Computed values

r2SCAN run on Li1 Mn2 Te3 in R3m, no. 160 finished: modulus of rigidity (G) = 13 GPa, elastic modulus = 36 GPa
r2SCAN run on Sr2CaSbO6 in P21/c finished: calculated bandgap energy = 0.0 eV
HSE06 run on Bi1 Dy1 O4 in I41/a, no. 88 (remark: 4f moments left out) finished: magnetic moment per atom = 0.0 μB/atom
r2SCAN+U run on Ni2GeO4 in Fd-3m, (100) surface (remark: may be polar) finished: surface energy = 1.7 J/m2